DFT results

At the GGA-PBEsol level, Cu₉Ni₂Au (space group #123) shows a cell volume per atom of 11.7 Å³ per atom. At the GGA-PBEsol level, NaHg2GaS4 (space group I-42m) (on the lattice of AgHg2GaS4) shows a B0 of 65 GPa. At the PET-OMat-S (machine-learned potential) level, La4TiPS2 (space group P2/m) shows a cell volume per atom of 27.3 Å³ per atom. At the rev-vdW-DF2 level, SnIn₂Se₄ (space group #166) shows a formation energy of -0.48 eV atom⁻¹. According to PBEsol+DMFT, TiNbO4 (space group I-4m2) has a largest long-lived d-shell local moment in the paramagnetic state of 0.818 Bohr magnetons and a highest instantaneous on-site magnetic moment of the d electrons of 1.361 Bohr magnetons. At the PBEsol+DMFT level, RhCo₂Ru₂Al₅ (space group #123) shows a calculated energy gap of 0.00 eV. At the GGA-PBEsol level, CuPd₃Au₂Sn₈ (space group #6) shows a formation energy of -0.34 eV atom⁻¹. At the HSE level, Na₂Ba₂UO₂S₄ (space group #2) shows a calculated minimum direct energy gap of 2.769 eV and a mh* (harmonic average over directions) of 1.893 m0. According to SCAN, TaMn₂Ga (space group #123) has an electronic density of states near the Fermi level (within about 0.2 eV) of 0.495 states/eV per atom, a Fermi velocity averaged over the Fermi surface of 2.996 10⁵ m/s, an electron spin polarization in an energy window around EF of -43.86 % and a largest local spin magnetic moment μ_spin of 1.752 Bohr magnetons. At the r²SCAN level, Y3Ni4Zn2 (space group C2/m) (on the lattice of Sc3Ni4Zn2) shows a mean nearest-neighbor separation of 2.466 Å and a mean distance between the Y site and its first-shell neighbors of 2.839 Å. According to GGA-PBEsol, Fe₂CoB₂ (space group #71) (at a pressure of 10 GPa) has a cell volume per atom of 8.1 Å³ per atom. According to r2SCAN-L, C6H9N3S2 (space group P21) (-1.2% biaxial strain in the (001) plane) has a calculated energy gap of 2.05 eV. According to GGA-PBEsol, LuRuZn₄ (space group #216) (remark: doubtful: the average over energy may be far from the value at the Fermi level itself, and can even change the other way) has an electronic density of states near the Fermi level (within about 0.2 eV) of 0.620 states/eV per atom. At the PET-MAD-S 1.6 (machine-learned potential) level, ZrTi₆Sn₄ (space group #166) (+1% (0001) biaxial strain) shows an E_strained − E_unstrained of 2.732 meV/atom and a mean biaxial stress (tension positive) of 2.217 GPa. At the MACE-MPA-0 (machine-learned potential) level, ScHfLuTi5 (space group Amm2) shows a cell volume per atom of 19.7 Å³ per atom. According to r²SCAN, NbNi6Ge6 (space group P6/mmm) has a wavenumber of the lowest-lying optical phonon at the Brillouin zone centre (negative if imaginary) of -36.19 1/cm. At the HSE level, ordered Ga₀.₈Al₀.₂As₀.₆Sb₀.₄ (space group #44) (at a pressure of 0.5 GPa) shows a longest Al bond length in the first coordination shell of 2.479 Å and a volume change of -0.708 %. According to revTPSS, Nb₃Ag₂ (space group #194) has an electronic density of states near the Fermi level (within about 0.2 eV) of 0.832 states/eV per atom. At the r2SCAN+rVV10 level, UNi₄Al (space group #216) shows an electronic density of states near the Fermi level (within about 0.2 eV) of 1.188 states/eV per atom. According to PET-OMat-S (machine-learned potential), Pd₂CuPb (space group #59) has a Debye temperature (elastic) of 163.6 K. At the r²SCAN level, Ag₃AsSe₃ (space group #161) ((0001) plane strained biaxially by +1.5%, remaining dimensions unchanged) shows a calculated minimum direct energy gap of 1.383 eV. According to mBJ, Ba₂TlSbO₆ (space group #225) has a calculated energy gap of 1.10 eV. According to r2SCAN+D3(BJ), HfSe3 (space group Cmcm) (+0.5% biaxial strain in the (010) plane) has a cell volume per atom of 24.0 Å³ per atom. At the DFT-LDA level, Ti2HfS4Se2 (space group Cm) shows an electronic density of states near the Fermi level (within about 0.2 eV) of 0.159 states/eV per atom.